- rhombohedral indium selenide bromide (space group R3m): hybrid DFT (HSE06) calculated band gap 2.64 eV
- trigonal MgSnSb2Br4 (space group P3m1): HSE06+D3 calculated band gap 1.49 eV
- orthorhombic lead bromochloride (space group Pnma): r2SCAN+rVV10 calculated band gap 3.87 eV
- In2ThO4 (space group P4/mmm): DFT (r2SCAN) calculated band gap 1.69 eV
- Hg2BOF3 (space group Cm): r2SCAN+rVV10 calculated band gap 2.73 eV
- tetragonal CaCu2P2 (space group I4/mmm): r2SCAN+rVV10 calculated band gap 0.00 eV
- trigonal LiGaGe6Te2 (space group P3m1): hybrid DFT (HSE06) calculated band gap 0.00 eV
- claudetite II (arsenic trioxide): HSE06+D3 calculated band gap 4.48 eV; vs expt.: band gap 4.0 eV (monoclinic)
- MgGaCl3 (space group R3m): G0W0 with spin-orbit coupling calculated band gap 6.54 eV
- orthorhombic SrZnAsP (space group Imm2): DFT (r2SCAN) calculated band gap 0.10 eV
- triclinic RbB2F7 (space group P-1): hybrid DFT (HSE06) calculated band gap 10.58 eV
- orthorhombic BaCdO2 (space group Cmcm): G0W0 with spin-orbit coupling calculated band gap 2.71 eV
- triclinic YP12I3 (space group P-1): hybrid DFT (HSE06) calculated band gap 1.09 eV
- monoclinic Ta2NiH (space group C2/m): DFT (r2SCAN) calculated band gap 0.00 eV
- cubic BeAlB (space group F-43m): DFT (PBEsol) calculated band gap 0.00 eV
- orthorhombic CsLaZnTe3 (space group Cmcm): DD-r2SCANH with spin-orbit coupling calculated band gap 2.55 eV; vs expt.: band gap 2.12 eV (orthorhombic, approximate)
- cubic magnesium sulfide (space group F-43m): DFT (r2SCAN) calculated band gap 4.12 eV
- SnS (space group Pnma): DD-r2SCANH with spin-orbit coupling calculated band gap 0.99 eV; vs expt.: band gap 1.1 eV (orthorhombic, approximate)
- Na4IBr3 (space group Pm-3m): DD-RSH-CAM with spin-orbit coupling calculated band gap 6.71 eV
- rhombohedral Ba2Au2Te (space group R-3m): r2SCAN+rVV10 calculated band gap 0.00 eV
- monoclinic Ag2TaNbO6 (space group C2/m): hybrid DFT (HSE06) calculated band gap 3.22 eV
- Na2Si2O5 (space group Ccc2): r2SCAN+rVV10 calculated band gap 4.98 eV
- cubic calcium chloride (space group Fm-3m): hybrid DFT (HSE06) calculated band gap 6.27 eV; vs expt.: CaCl2 (Pnnm): band gap 10.5 eV (single crystal, XPS and quantum yield)
- monoclinic antimony telluroiodide (space group C2/m): hybrid DFT (HSE06) calculated band gap 1.22 eV; vs expt.: SbTeI (phase not stated): optical gap 1.25 eV (along c, light polarised E parallel to c)